First-principles data

Q: What does r²SCAN+rVV10 give for the reaction SiH3CH3(g) + H* → SiH2CH3* + H2(g) (exchange with a surface group; the molecule's Si atom gives one of its own H atoms to the leaving group, and takes the surface's) at a surface Si atom on H-covered Si(110) (1.25 nm² cell)?
A: The zero-point correction to the activation barrier (from the adsorbed state) is -0.11 eV, the zero-point correction to the transition-state energy (relative to the separated reactants) is -0.09 eV, the zero-point correction to the adsorption energy before reaction is 0.02 eV and the zero-point correction to the reaction energy (from the separated reactants to the separated products) is -0.10 eV.

Task: estimate the scalar-relativistic LDA result for a free pair of neutral molybdenum and osmium atoms (lowest state identified, atoms colliding head-on, vs. initial relative kinetic energy) (remark: not checked against measurements; lacks spin-orbit coupling, which matters here).
Answer: distance of closest approach (at 1 eV) 1.611 Å, distance of closest approach (at 3 eV) 1.575 Å, distance of closest approach (at 10 eV) 1.490 Å, distance of closest approach (at 30 eV) 1.354 Å and distance of closest approach (at 100 eV) 1.151 Å

Q: What does harmonic transition-state theory on RPBE//rev-vdW-DF2 give for the reaction CH3C(C)CHC(C)CH3* → CH3C(C)CH* + CH3CC* on Ru(0001)?
A: The log10 of the forward rate constant in s⁻¹ (200 °C) is -1.5, the log10 of the forward rate constant in s⁻¹ (300 °C) is 1.1, the log10 of the forward rate constant in s⁻¹ (400 °C) is 2.9 and the log10 of the backward rate constant in s⁻¹ (300 °C, per site at unit coverages) is 2.8.

Task: estimate the r²SCAN-D4//ωB97X-D3(BJ) result for gaseous GaMe(Me-amd) (name: (N,N'-dimethylacetamidinato)(methyl)gallium) (remark: not checked against measurements).
Answer: vertical ionization energy 6.42 eV, adiabatic ionization energy 5.26 eV, vertical electron affinity 0.23 eV, adiabatic electron affinity 0.76 eV and anion vertical detachment energy 1.21 eV

Q: What does PBE0-D3(BJ)//ωB97X-D3(BJ) give for the gas-phase dissociative ionization e⁻ + W(tBu)Cl5 → W(tBu)Cl4 + Cl⁺ + 2 e⁻ (remark: not checked against measurements)?
A: The thermochemical threshold energy at 0 K is 14.88 eV.

Task: estimate the optB88-vdW//rev-vdW-DF2 result for the elementary step H2* → 2H* on Mo(110) in the presence of 2.9 (CH3)3CN* per nm² (slab cell with a surface area of 1.75 nm²) (remark: the same calculation in rev-vdW-DF2 missed its lab check on clean surfaces' barriers; the clean surface's cell may differ in width).
Answer: energy of the transition state less that on the clean surface, both relative to the gas 0.01 eV

Task: estimate the DD-PBE0 on HSE06 geometries result for O on P's site in zinc-blende InP (space group F-43m) (charge 0, spin 1/2, about Td symmetry, nucleus: P with 4 In at 2.55 to 2.58 Å, 4.09 Å from the atom with the most spin, mean of 12 alike) (remark: the isotropic part lacks core polarization).
Answer: isotropic ³¹P hyperfine coupling a 46.2 MHz and axial ³¹P hyperfine coupling b (A∥ = a + 2b) 6.02 MHz

Q: What does r²SCAN give for an H atom (neighbours In at 1.77 Å (which has 4 O); nearest O at 2.58 and 2.85 Å) at interstitial H (charge -1; as H on metal; nearest metals In at 1.8 Å, Ga at 2.7 Å, In at 2.8 Å, Ga at 2.9 Å and Ga at 3.1 Å) in amorphous In-Ga-O with In:Ga = 1:1 (remark: such values missed their lab check, which had only other elements; a learned potential made the glass; usually not the lowest form at this charge)?
A: The quadrupole coupling C_Q of ²H is 0.052 MHz and the field-gradient asymmetry η is 0.04.